Computed values

## monoclinic Ba2MgB2S6 (100) in C2/m, 14.9 Å thick
HSE results
electron affinity: 2.3 eV

## orthorhombic MgCdZnS3 (010) in Imm2, 7.9 Å thick
MS2 results
electron affinity: 3.6 eV

## orthorhombic KCNSe (010) in Pbcm, 10.0 Å thick
GGA-PBEsol results
electron affinity: 1.9 eV

## orthorhombic barium metasilicate (001) in P212121, 6.2 Å thick
r²SCAN results
electron affinity: 0.7 eV